compound & symmetry & system & functional & remark & electron effective mass [m0] \\
\hline
davemaoite (CaO$_3$Si) & Pm$\bar{3}$m, No. 221 & (001) biaxial strain, ε = -2.25% & LDA & - & 0.41 \\
monoclinic AsB$_2$Sb & Cm, No. 8 & - & GLLB-SC & doubtful & 0.28 \\